Calculated properties

Q: What does r²SCAN+rVV10 give for Ca-doped, O-deficient tetragonal Hf0.75Zr0.25O2 (P42/nmc) with Ca on 3.12% of cation sites and compensating vacancies on 1.56% of O sites (zero pressure, one Hf23Zr8CaO63 SQS)?
A: The average Born effective charge of Ca is 2.54 e, the average Born effective charge of Hf is 5.27 e, the average Born effective charge of Zr is 5.34 e and the average Born effective charge of O is -2.64 e.